compound & symmetry & theory & formation energy [eV/atom] \\
\hline
EuIn$_{2}$ & Imma & MACE-MPA-0 (machine-learned potential) & -0.5 \\
Pb$_{3}$ZnS$_{4}$ & P4/mmm & MS-B86bl & -0.3 \\